{"formula": "SiO₂/Si(001) stack", "case": "Si atom (bonded to 3 O at 1.58 to 1.59 Å and 1 F at 1.68 Å; bonded to the added F; 1.4 Å into the amorphous SiO2 from the interface) at a regular Si-Si bond with added F (charge +1; 0.2 Å into the amorphous SiO2 from the interface) in a stack", "xc": "PBEsol ΔSCF on HSE06 geometries", "remark": "atoms' shifts narrowly missed their lab check; one small model of the interface; a final state kept from drawing electrons into an empty level; the frozen core made Si's shifts 12% too large in test molecules", "Si 2p core-level shift relative to the same atom in the defect-free structure [eV]": 2.44, "initial-state component of the Si 2p CLS vs. the same atom in the defect-free cell [eV]": 1.82, "core-hole screening contribution to the Si 2p shift with respect to the same atom in the absence of the defect [eV]": 0.62}
{"formula": "4H-SiC", "case": "Ge–vacancy defect pair (Ge_Si–V_C), 4H polytype, charge 0, on the C site with 4 Si at 1.89 Å and the Si site with 4 C at 1.89 to 1.90 Å, atom: Si with 3 C at 1.87 to 1.99 Å, 1.9 Å from the defect", "xc": "r2SCAN ΔSCF", "remark": "such values missed their lab check; the frozen core may make Si's shifts 10 to 20% too large", "ΔE_B(Si 2p) relative to the same site in the perfect lattice [eV]": -0.46, "Si 2p BE shift referenced to the mean over Si sites in the pristine host [eV]": -0.44, "initial-state component of the silicon 2p XPS chemical shift, referenced to the same crystallographic site in the defect-free host [eV]": 0.13, "screening contribution to the Si 2p binding-energy shift with respect to the corresponding site in the pristine crystal [eV]": -0.59}
{"formula": "SiO₂/4H-SiC (polar faces)", "case": "Si atom (bonded to 4 C at 1.78 to 1.93 Å; 2.3 Å from the defect's centre; 4.4 Å into the 4H-SiC from the interface at the Si face (0001) of 4H-SiC) at a Si vacancy (charge -2; 5.8 Å into the 4H-SiC from the interface at the Si face (0001) of 4H-SiC) in a stack", "xc": "HSE06 ΔSCF", "remark": "atoms' shifts narrowly missed their lab check; one small model of the interface; the frozen core made Si's shifts 12% too large in test molecules", "E_B(Si 2p) − ⟨E_B⟩(Si 2p inside defect-free 4H-SiC) [eV]": -0.80}